Cd2ZnSe3(010) surface in Imm2, film thickness 18.9 Å / r2SCAN / E_surf: 0.4 J m-2
TlAsTe2(11-20) surface in R3m, film thickness 4.2 Å / PBEsol / E_surf: 0.2 J m-2
ScO(11-20) surface in R-3m, film thickness 4.9 Å / PBEsol / E_surf: 1.3 J m-2
AuAgIn(110) surface in I4mm, film thickness 9.0 Å / r2SCAN (remark: doubtful: it includes the strain energy of another functional's geometry) / E_surf: 0.6 J m-2
Nb2PdAl3(10-10) surface in P6_3/mmc, film thickness 9.0 Å / PBEsol / E_surf: 2.2 J m-2
PdAu2In6(001) surface in Immm, film thickness 20.6 Å / PET-MAD-S 1.6 (machine-learned potential) / E_surf: 0.7 J m-2
Ca2Ni(010) surface in Pnma, film thickness 5.9 Å / r2SCAN / E_surf: 0.7 J m-2
Hf2CuIn(100) surface in I4/mmm, film thickness 4.4 Å / HSE06 (remark: doubtful: it includes the strain energy of another functional's geometry) / E_surf: 1.6 J m-2
Mg2PtAl(0001) surface in P6_3/mmc, film thickness 12.9 Å / optPBE-vdW (remark: doubtful: it includes the strain energy of another functional's geometry) / E_surf: 0.9 J m-2
Cd4ZnSSe4 in R3m, (11-20) surface, 4.2 Å film / LDA (remark: doubtful: it includes the strain energy of another functional's geometry) / E_surf: 0.4 J m-2
MgTi2Ga2(100) surface in P4/mbm, film thickness 10.4 Å / PET-MAD-S 1.6 (machine-learned potential) / E_surf: 1.8 J m-2
InBi(100) surface in I4/m, film thickness 12.0 Å / PBEsol / E_surf: 0.3 J m-2
HgZn4STe4(11-20) surface in R3m, film thickness 4.3 Å / PBEsol / E_surf: 0.2 J m-2
BeZnTe2 in I-42d, (110) surface, 6.2 Å film / r2SCAN / E_surf: 0.4 J m-2
Nb6CP2(110) surface in C2/m, film thickness 9.5 Å / HSE06 (remark: doubtful: it includes the strain energy of another functional's geometry) / E_surf: 2.9 J m-2
MgLa2SnO6(11-20) surface in R-3, film thickness 11.4 Å / MACE-MPA-0 (machine-learned potential) / E_surf: 1.0 J m-2
TiNiSi-type MnNiGe(010) surface, film thickness 7.3 Å / PBEsol / E_surf: 2.1 J m-2
Na3BrI2 in Immm, (010) surface, 9.4 Å film / MACE-MPA-0 (machine-learned potential) / E_surf: 0.1 J m-2
PtNi2Cu3(11-20) surface in P-6m2, film thickness 6.4 Å / HISS (remark: doubtful: it includes the strain energy of another functional's geometry) / E_surf: 0.7 J m-2
Co(111) surface in Fm-3m, film thickness 8.0 Å / LDA / E_surf: 2.7 J m-2 [experiment: Co (Fm-3m): mean surface energy 1.95 J/m² (solid at melting point)]
MgYAu4Zn2(11-20) surface in R-3m, film thickness 6.7 Å / MACE-MPA-0 (machine-learned potential) / E_surf: 0.8 J m-2
IrGaGe2(110) surface in Cmcm, film thickness 7.1 Å / HSEsol (remark: doubtful: it includes the strain energy of another functional's geometry) / E_surf: 1.5 J m-2
NbRu3Ni2Al4(010) surface in Amm2, film thickness 4.2 Å / r2SCAN-L (remark: doubtful: it includes the strain energy of another functional's geometry) / E_surf: 2.1 J m-2
Ag4Al3(11-20) surface in R-3m, film thickness 5.8 Å / PBEsol / E_surf: 1.1 J m-2
SrSeO3(001) surface in P2_1/m, film thickness 12.5 Å / r2SCAN / E_surf: 0.3 J m-2
Ta2Mo2CN(11-20) surface in P-3m1, film thickness 9.3 Å / r2SCAN+SOC / E_surf: 2.8 J m-2
Pd8Si2S in C2/m, (110) surface, 7.6 Å film / r2SCAN (remark: doubtful: the cells may differ in a second way, such as a distortion that only some of them made, so their differences needn't come from the stated change) / E_surf: 1.2 J m-2
Au3InSbBi(010) surface in P2_1/m, film thickness 8.2 Å / GAM (remark: doubtful: it includes the strain energy of another functional's geometry) / E_surf: 0.1 J m-2
Mg4CuZn(100) surface in I422, film thickness 9.8 Å / PET-MAD-S 1.6 (machine-learned potential) / E_surf: 1.1 J m-2
YB2C(010) surface in Pbam, film thickness 10.2 Å / HSE06 (remark: doubtful: it includes the strain energy of another functional's geometry) / E_surf: 2.9 J m-2
YFe4Ge2 in P42/mnm, (100) surface, 3.6 Å film / PET-OMat-S (machine-learned potential) / E_surf: 1.7 J m-2
Mg7Zn2Al2(100) surface in C2/m, film thickness 10.6 Å / PBEsol / E_surf: 0.9 J m-2